DFT results

Calculations on Si5V6 (No. 72) with optB88-vdW//rev-vdW-DF2 yield an enthalpy of formation at 298 K (harmonic approximation) of -0.437 eV per atom.
Calculations on WCl4 (C2/m) with optB88-vdW//rev-vdW-DF2 (remark: not checked against measurements; has imaginary modes) yield a ΔHf(298 K) from W(s) and Cl2(g, 1 bar), harmonic approximation of -1.084 eV per atom.
With rev-vdW-DF2, we obtain for rhombohedral scandium fluoride (No. 167) (remark: not checked against measurements; has imaginary modes) a ΔHf(298 K) from Sc(s) and F2(g, 1 bar), harmonic approximation of -4.050 eV per atom.
With r2SCAN+rVV10//rev-vdW-DF2, we obtain for copper diphosphide (No. 14) (remark: not checked against measurements) an enthalpy of formation at 298 K from solid Cu and black phosphorus (harmonic approximation) of -0.171 eV per atom.
With rev-vdW-DF2, we obtain for Al9Rh2 (No. 14) an enthalpy of formation at 298 K (harmonic approximation) of -0.499 eV per atom.
Calculations on nickel dioxide (No. 166) with r2SCAN+rVV10//rev-vdW-DF2 (remark: not checked against measurements) yield a ΔHf(298 K) from Ni(s) and O2(g, 1 bar), harmonic approximation of -0.892 eV per atom.
With rev-vdW-DF2, we obtain for palladium trifluoride (No. 167) (remark: not checked against measurements; counts from a falsely ferromagnetic state of an element; open d shells are described poorly without a U) a ΔHf(298 K) from Pd(s) and F2(g, 1 bar), harmonic approximation of -1.302 eV per atom.
With rev-vdW-DF2, we obtain for ZrCl (R-3m) (remark: not checked against measurements; its phonons are doubtful) a ΔHf(298 K) from Zr(s) and Cl2(g, 1 bar), harmonic approximation of -1.427 eV per atom.
With RPBE//rev-vdW-DF2, we obtain for Hf2Zn (No. 139) (remark: not checked against measurements) an enthalpy of formation at 298 K (harmonic approximation) of -0.171 eV per atom.
With rev-vdW-DF2, we obtain for θ-CuAl2 (I4/mcm) an enthalpy of formation at 298 K (harmonic approximation) of -0.166 eV per atom.
With RPBE//rev-vdW-DF2, we obtain for Pd2B (Pnnm) (remark: not checked against measurements; counts from a falsely ferromagnetic state of an element) an enthalpy of formation at 298 K (harmonic approximation) of -0.288 eV per atom.
With rev-vdW-DF2, we obtain for RhZn (No. 221) (remark: not checked against measurements) an enthalpy of formation at 298 K (harmonic approximation) of -0.369 eV per atom.
With optB88-vdW//rev-vdW-DF2, we obtain for P4Ti7 (No. 12) (remark: not checked against measurements) an enthalpy of formation at 298 K from solid Ti and black phosphorus (harmonic approximation) of -1.141 eV per atom.
Calculations on pentanickel tetraphosphide (No. 186) with rev-vdW-DF2 (remark: not checked against measurements) yield an enthalpy of formation at 298 K from solid Ni and black phosphorus (harmonic approximation) of -0.489 eV per atom.
With r2SCAN+rVV10//rev-vdW-DF2, we obtain for fluorite-type vanadium dihydride (remark: not checked against measurements) a ΔHf(298 K) from V(s) and H2(g, 1 bar), harmonic approximation of -0.212 eV per atom.
With rev-vdW-DF2, we obtain for Cu4O3 (No. 70) (remark: not checked against measurements; open d shells are described poorly without a U) a ΔHf(298 K) from Cu(s) and O2(g, 1 bar), harmonic approximation of -0.574 eV per atom.